First-principles data

With PET-MAD-S 1.6 (machine-learned potential), we obtain for NbMo3N4 (P3m1) an elastic constant C44 of 186.2 GPa and a Poisson's ratio (Hill average) of 0.240. Calculations on TaTi2WMo2 (P4/mmm) with MACE-MPA-0 (machine-learned potential) yield an elastic constant C44 of 20.52 GPa, an energy of mixing from TaW3Mo2 and TaTi3Mo2 in the P4/mmm structure of 28.78 meV/atom, a Poisson's ratio (Hill average) of 0.405, a longitudinal speed of sound in a polycrystal of 4.386 km/s, a transverse speed of sound in a polycrystal of 1.752 km/s and an elastic Debye temperature of 232.7 K. Calculations on Y5Ir2Sb (I4/mcm) with PET-OMat-S (machine-learned potential) yield an elastic constant C44 of 32.21 GPa and a Poisson's ratio (Hill average) of 0.338. With PET-MAD-S 1.6 (machine-learned potential), we obtain for Sr6SiSn2 (P-62m) an elastic constant C44 of 23.98 GPa, a Poisson's ratio (Hill average) of 0.262, a longitudinal speed of sound in a polycrystal of 3.623 km/s, a transverse speed of sound in a polycrystal of 2.059 km/s and an elastic Debye temperature of 205.2 K. With SevenNet-0 (machine-learned potential), we obtain for K2HF (R-3m) an elastic constant C44 of 15.40 GPa, a Poisson's ratio (Hill average) of 0.297, a longitudinal speed of sound in a polycrystal of 4.895 km/s, a transverse speed of sound in a polycrystal of 2.631 km/s and an elastic Debye temperature of 316.1 K. Calculations on Hf2ZnIn (P4/mmm) with PET-OMAD-S (machine-learned potential) yield an elastic constant C44 of 72.09 GPa, a Poisson's ratio (Hill average) of 0.302, a longitudinal speed of sound in a polycrystal of 3.830 km/s, a transverse speed of sound in a polycrystal of 2.040 km/s and an elastic Debye temperature of 253.8 K. Calculations on Rh4Ni3Ge (I4/mmm) with r²SCAN (remark: doubtful) yield an elastic constant C44 of 133.6 GPa, a Poisson's ratio (Hill average) of 0.354, a longitudinal speed of sound in a polycrystal of 5.442 km/s, a transverse speed of sound in a polycrystal of 2.586 km/s and an elastic Debye temperature of 371.0 K. Calculations on FrK2NbO4 (I-42m) with PET-MAD-S 1.6 (machine-learned potential) yield an elastic constant C44 of 5.48 GPa, a Poisson's ratio (Hill average) of 0.377, a longitudinal speed of sound in a polycrystal of 3.315 km/s, a transverse speed of sound in a polycrystal of 1.472 km/s and an elastic Debye temperature of 176.0 K. With MACE-MPA-0+D3(BJ) (machine-learned potential), we obtain for Y2O2BrI (P4mm) (remark: doubtful: it relaxed to a cell whose proportions differ from the given one's by over 8%) an elastic constant C44 of 31.77 GPa and a Poisson's ratio (Hill average) of 0.217. With PET-OMAD-S+D3(BJ) (machine-learned potential), we obtain for Bi2S2Te (R3m) an elastic constant C44 of 32.14 GPa and a Poisson's ratio (Hill average) of 0.299. Calculations on Mn2Co3Ge (P-3m1) with PET-OMat-S (machine-learned potential) yield an elastic constant C44 of 80.81 GPa, a Poisson's ratio (Hill average) of 0.300, a longitudinal speed of sound in a polycrystal of 6.181 km/s, a transverse speed of sound in a polycrystal of 3.304 km/s and an elastic Debye temperature of 484.2 K. With LDA, we obtain for Po2Bi2S (R-3m) an elastic constant C44 of 29.24 GPa and a Poisson's ratio (Hill average) of 0.280.